rev-vdW-DF2 gives NHCH$_2$CH$_2$N(a) → NCH$_2$CH$_2$N(a) + H(a) on NiAl(110)-Al/Ni a N–H distance in the transition state, breaking bond of 1.42 Å, a magnitude of the imaginary frequency at the transition state in the rigid-slab approximation of 1250 cm-1, a total net Bader charge of the adsorbed species in the TS geometry of -2.42 e and a zero-point energy correction to the forward activation energy of -0.21 eV.

r2SCAN+rVV10 predicts that the reaction O-H* + SiMe3(NMe2) → O-SiMe3* + HNMe2 (first ligand exchange) on β-Si$_3$N$_4$(0001) bearing 6.0 OH groups and 6.0 NH groups per nm² (surface cell area 1.50 nm²) has a difference in zero-point energy between the transition state and the adsorbed state of 0.07 eV, a ZPE contribution to the saddle-point energy relative to the separated reactants of 0.04 eV, a ZPE contribution to the adsorption energy of the precursor state before reaction of -0.03 eV and a zero-point energy correction to the reaction energy from the separated reactants to the separated products of 0.04 eV.

r2SCAN+rVV10 gives BH3 adsorbed on Ru(0001), with a full layer of H in fcc hollows (coverage 0.99 per nm², intact) (remark: a bond of the surface opens) a sum of the net atomic Bader charges over the adsorbate of 0.16 e and a work function shift upon adsorption of -0.28 eV.

r2SCAN gives zinc blende GaN doped with 50% In on the cation sites (σ = 0, single SQS configuration, Ga$_{24}$In$_{24}$N$_{48}$) (remark: not checked against measurements) a unit-cell dimension a of 4.745 Å.

rev-vdW-DF2 on r2SCAN+rVV10 geometries gives the reaction Si-N + HF → Si-F + H-N of one molecule with one Si-N bond in Si$_2$N$_2$O in non-crystalline form (single 1.75 Å bond picked for low TS energy, attacked Si 4-fold coordinated by N, leaving N 3-fold coordinated by Si with its other bonds at 115° and 154° to this one) (remark: barely checked against measurements; a learned potential made the glass; probably about 0.2 eV too low, to judge by coupled cluster on molecules; the attacked bond doesn't fully break) a transition-state energy relative to the gas-phase molecule and pristine glass of 0.09 eV and an E$_{TS}$ − E(lowest state of the molecule beside the bond) of 0.38 eV.

r2SCAN + Boltzmann transport with a constant relaxation time predicts that D022 Al3Ta (I4/mmm) (r2SCAN structure) (remark: this method missed its lab check on Hall coefficients for a constant mean free path; the mean Hall coefficient's sign depends on the scattering that is assumed) has an ordinary R$_H$ at 295 K (H ∥ a, low-field limit, negative if electron-like) of -51.0 ×10⁻¹⁰ m³/C, a low-field ordinary Hall coefficient R$_H$ at 295 K for B ∥ c of 34.8 ×10⁻¹⁰ m³/C and a directional mean of the ordinary Hall coefficient for ω$_{cτ}$ ≪ 1 at 295 K (R$_H$ < 0 for electrons) of -22.4 ×10⁻¹⁰ m³/C.

harmonic transition-state theory on rev-vdW-DF2 predicts that the reaction TaH(Cp)* → TaH* + (Cp)* on Si-terminated TaSi2(10-12) (remark: this method missed its lab check on barriers) has a log10 of the forward rate constant in s⁻¹ at 200 °C of -17.0, a log10 of the forward rate constant in s⁻¹ at 300 °C of -11.7 and a log10 of the forward rate constant in s⁻¹ at 400 °C of -8.0.

HSE06 on r2SCAN geometries gives an O atom (bonded to 3 In and 1 Zn at 2.03 to 2.34 Å) in a-In-Zn-O (cation ratio In:Zn = 1:2) (quenched sample no. 1, free of defects) (remark: such values missed their lab check; a learned potential made the glass) a ¹⁷O quadrupole coupling constant (C_Q) of 2.49 MHz.

ωB97M-V/SMD//B3LYP-D4 predicts that the Si–O bond-breaking reaction of water with Si(OSiH$_3$)(OH)$_2$-OSiH$_3$ (a cluster mimicking SiO$_2$) promoted by F⁻(aq) (3 extra explicit H2O, [etchant] = 1 M, associative pathway) (remark: this method missed its lab check; the change with temperature is unreliable) has a Δ‡G at 80 °C (greatest increase from the reactants or any preceding local minimum) of 81.7 kJ/mol and a log10 of the per-bond transition state theory rate in s⁻¹ at 80 °C in 1 M etchant of 0.8.

RPBE//rev-vdW-DF2 predicts that the reaction Co(Cp)* → Co(cyclo[CCHCHCHCH])* + H* on Si-terminated CoSi2(111) precovered with 2.0 Co(Cp) per nm² (1.49 nm² surface supercell) (remark: only an estimate, as no saddle converged) has a transition-state energy relative to the adsorbed reactant of 2.22 eV and an E$_{TS}$ − E(separately adsorbed products) of 1.69 eV.

r2SCAN gives an In atom (bonded to 4 O and 1 H; to 5 O without the defect; 1.97 Å from the defect) at an O vacancy holding two H (charge +2; as one H on metal and a hydroxyl; the missing O was bonded to 2 In and 1 Ga; nearest metals Ga at 1.7 Å, In at 2.0 Å, In at 2.4 Å, Ga at 3.3 Å and Zn at 3.8 Å) in low-density amorphous InGaZnO$_4$ (4.75 g/cm³) (remark: such values missed their lab check, which had only other elements; a learned potential made the glass) a ¹¹⁵In nuclear quadrupole coupling constant (C_Q) of -82 MHz and an electric-field-gradient (EFG) asymmetry η of 0.74.

PBEsol predicts that perovskite SrTiO$_3$ containing 1 Sr vacancy and 2 interstitial H per 8 formula units (lowest-energy ordering sampled, stress-free Pm structure, pseudocubic axes labeled so that a ≤ b ≤ c) (remark: the same calculation in r2SCAN+rVV10 missed its lab check; the cell is polar, so this may be a frozen ferroelectric's response; omits the quantum motion that keeps real SrTiO3 non-polar) has a soft phonon frequency for polarization along a of 60 cm-1, a frequency of the soft mode polarized along b of 59 cm-1, an ω$_{soft}$ (E ∥ c) of 93 cm-1, a fraction of the a-axis ionic permittivity due to the soft mode of 0.16, a fraction of the b-axis ionic permittivity due to the soft mode of 0.32 and a soft-mode share of the c-axis lattice permittivity of 0.14.

PW6B95-D3(BJ)//ωB97X-D3(BJ) predicts that the product complex of the gas-phase protolysis Ti(N(CH3)2)4 + NH3 → Ti(N(CH3)2)3(NH2) + HN(CH3)2 (singlet) (remark: not checked against measurements) has an enthalpy relative to the separated reactants at 298 K of -22.8 kJ/mol.

r2SCAN+rVV10 gives the etch step (*O)(*Si)(*SiH)SiF + HF(g) + H2O(g) → (*O)(*Si)SiF2 + *SiH2 + H2O(g) (HF breaking the Si-Si dimer bond, with H2O as the proton's relay; O inserted in one of its back bonds) on Si(100) 2×1 with both atoms of every dimer bearing one H (surface unit cell of 1.18 nm²) a Si-F distance of the newly formed bond in the product of 1.59 Å and a Si-H distance of the newly formed bond in the product of 1.48 Å.

ωB97M-V/SMD//B3LYP-D4 gives TS1 (aqueous Si–O cleavage by OH⁻, Si(OSiH$_3$)F$_2$-OSiH$_3$ cluster model of SiO$_2$) (3 further explicit waters, etchant at 1 mol/L, associative path; at this point: Si-O forms and H transfer) a Si(central)–O(leaving) Wiberg index of 0.76, a central Si atomic charge (IAO) of 2.04 e, a partial charge on the leaving oxygen from intrinsic atomic orbital analysis of -1.01 e and a forming-bond Si–O Wiberg index of 0.09.

rev-vdW-DF2 gives the reaction Mo((CH3)3CN)2(N(CH3)2)2* → Mo((CH3)3CN)2(N(CH3)2)* + N(CH3)2* on Si-terminated hexagonal MoSi2(10-11) (remark: this method missed its lab check) a transition-state energy relative to the adsorbed reactant of 0.09 eV and a transition-state level on the energy profile, with the gas-phase reactant as zero of -2.25 eV.

r2SCAN+rVV10 gives erbium-doped AlN, hexagonal BN-like polymorph with planarity enforced, 41.7% cation-site doping (σ = 0, single SQS configuration, Al$_{28}$Er$_{20}$N$_{48}$) an effective coordination number of aluminum of 4.0, an average length of bonds to Al of 1.970 Å, an effective coordination number of erbium of 4.7, an average length of bonds to Er of 2.245 Å, an effective coordination number of nitrogen of 3.8 and an average length of bonds to N of 2.044 Å.

r2SCAN predicts that silicon-site phosphorus (P$_\text{Si}$) in hafnon (HfO$_4$Si) has a Bader charge on P for defect charge state q = +1 of 3.90 e and a Bader charge on P for defect charge state q = -1 of 2.37 e.

ωB97M-V//ωB97X-D3(BJ) gives the gas-phase dissociative ionization e⁻ + Hf(tBu)(OMe)3 → Hf(tBu)(OMe)2⁺ + OCH3 + 2 e⁻ (remark: not checked against measurements) a thermochemical threshold at 0 K of 10.82 eV.

transition-state theory on r2SCAN on r2SCAN+rVV10 geometries gives one CO molecule in a-C:H with 36 at.% H (modeled as C$_{96}$H$_{54}$) (remark: not checked against measurements; the glass is a bond-switching model; for the intact gas, which may also react with the glass; uncertain by an order of magnitude or more; a real film may be far more permeable; in some cells a lower path may be missing) a base-10 logarithm of the dilute-gas permeability P in mol/(m s Pa) at 25 °C, median across 5 cells of -49.3, a base-10 logarithm of the dilute-gas permeability P in mol/(m s Pa) at 200 °C, median across 5 cells of -36.8 and a base-10 logarithm of the dilute-gas permeability P in mol/(m s Pa) at 400 °C, median across 5 cells of -30.4.

ωB97X-D3(BJ) predicts that gaseous MgCpBr⁺ (doublet, cation of: bromo(cyclopentadienyl)magnesium) has a ZPE correction of 2.234 eV.

LAK on r2SCAN geometries predicts that an O atom (bonded to 4 In at 2.08 to 2.28 Å) in amorphous In-Ga-Zn oxide (In:Ga:Zn = 3:1:2) (defect-free, quenched sample 5) (remark: such values missed their lab check; a learned potential made the glass) has a ¹⁷O quadrupole coupling constant (C_Q) of 2.66 MHz.

HSE06 on r2SCAN geometries predicts that an O atom (neighbours Zn at 2.03 Å (which has 4 O), In at 2.10 Å (5 O), In at 2.13 Å (6 O), Zn at 2.19 Å (5 O); H at 2.18 Å; 2.18 Å from the defect) at interstitial H (charge 0; as H on metal; nearest metals Zn at 1.9 Å, Zn at 2.8 Å, Zn at 3.0 Å, In at 3.0 Å and In at 3.1 Å) in a-In-Zn-O (cation ratio In:Zn = 5:1) (remark: a learned potential made the glass; this form is never the stable one in HSE06) has a contact hyperfine parameter for O-17 of -80.0 MHz, an oxygen-17 principal hyperfine parameter A of smallest magnitude of -59.0 MHz, a ¹⁷O hyperfine tensor eigenvalue of second-largest magnitude of -59.0 MHz and a ¹⁷O hyperfine coupling A$_{zz}$ (largest-magnitude principal value) of -121 MHz.

r2SCAN gives a Zn atom (bonded to 4 O; 3.58 Å from the defect) at interstitial H (charge -1; as a hydroxyl; nearest metals Ga at 2.5 Å, Ga at 2.6 Å, Ga at 2.6 Å, In at 2.7 Å and Ga at 3.4 Å) in a-In–Ga–Zn–O with cation ratio In:Ga:Zn = 1:2:1 (remark: such values missed their lab check; a learned potential made the glass; metals trap two of the electrons, and in HSE06 such forms are almost never as stable as charge +1; includes a lasting rearrangement of the glass) a QCC C_Q for Zn-67 of 18.0 MHz and an electric-field-gradient (EFG) asymmetry η of 0.46.